Computed values

When K2TaNbO6 in Pmm2, orthorhombic is calculated with GGA-PBEsol, the volume is 12.7 Å³ per atom.